First-principles data

formula	case	theory	remark	result
BrF5⁻(g) → BrF4(g) + F⁻(g)	-	ωB97M-V//ωB97X-D3(BJ)	not checked against measurements	0 K dissociation energy 2.78 eV
the reaction Ir(C2H4)2Cp(g) + 9 NH3(g) → Ir(s) + 9 HCN(g) + 31/2 H2(g)	-	r2SCAN+rVV10//rev-vdW-DF2	this method missed its lab check, putting depositions too far uphill	ΔE_rxn (electronic) 20.33 eV; reaction free energy at 200 °C with each gas at 1 bar 7.66 eV; reaction free energy at 300 °C with each gas at 1 bar 5.75 eV; reaction free energy at 400 °C with each gas at 1 bar 3.79 eV
interstitial Ni atom in amorphous hydrogenated silicon nitride, a-SiN:H, containing 20 at.% H	energetically preferred site of each cell, arithmetic mean over cells	DD-PBE0 on r2SCAN geometries	not checked against measurements; the glass is a bond-switching model	transition level ε(1+/0) measured from the VBM 3.56 eV
Si(111) with singly terminated top-layer atoms (5.2 per nm² carrying Cl instead of H, any others keeping H)	recoil ejection of Cl from the surface, chlorine at the very top of the slab, attached through 1 Cl–Si bond, recoiling perpendicularly outward, 0 K, 1.15 nm² cell	HSE06 on r2SCAN geometries	the same calculation in r2SCAN missed its lab check on differences between elements' cohesive energies	neutral Cl removal energy at frozen geometry 4.07 eV
aqueous-phase scission of the Si-C linkage by HF2⁻ in the Si(OH)F2-CH3 cluster representing an organosilicate low-κ dielectric	microsolvated by 3 extra waters, 1 mol/L etchant, associative route	LC-ωPBE-D3(BJ)/SMD//B3LYP-D4	this method missed its lab check; the change with temperature is unreliable; B3LYP-D4 and ωB97M-V disagree, so the saddle may be misplaced	common logarithm of the transition-state theory (TST) rate per bond per second in 1 molar etchant at 80 °C -8.3
freestanding HfO2 membrane with (101) faces and 2 cation layers, derived from the tetragonal P42/nmc polymorph	4 oxygen per 45 Å² of each face exchanged for 2 fluorine apiece, indices for lattice parameters 3.6, 3.6 and 5.2 Å	r2SCAN+rVV10	not checked against measurements; the film left that phase as it relaxed, and what it became depends on the search; the phase may yet survive in DFT	mean cation Bader charge Q_B in cation layer 1 from the surface, averaged over the upper and lower faces 2.74 e
Cu2O(100) slab with 5.6 bridge-bonded OH per nm² (native Cu oxide model)	reaction Mo(CO)6 → Mo(CO)5* + CO, supercell area 1.43 nm², p_gas = 10 Pa	transition-state theory on optB88-vdW//r2SCAN+rVV10	r2SCAN+rVV10 missed its lab check on sticking probabilities	base-10 logarithm of the per-site net rate in s⁻¹ at 150 °C, assuming no competing reactions -7.0; base-10 logarithm of the per-site net rate in s⁻¹ at 250 °C, assuming no competing reactions -5.8; base-10 logarithm of the per-site net rate in s⁻¹ at 350 °C, assuming no competing reactions -5.0; base-10 logarithm of the per-site net rate in s⁻¹ at 450 °C, assuming no competing reactions -4.4
bare Mo(110)	N atom (in C2H6N; bonded to 2 C, and to 2 Mo of the surface) of reacted Mo(NtBu)2(NMe2)2 (split into C10H24MoN3 (on Mo) and C2H6N (on Mo)), coverage 0.65 per nm²	r2SCAN+rVV10	other products may be lower	length of the N–C bond 1.47 Å; shortest N–Mo bond length to the surface 2.19 Å; distance from N to the farthest surface Mo atom bonded to it 2.24 Å; vertical distance above the highest heavy atom of the adsorbate-free surface 1.9 Å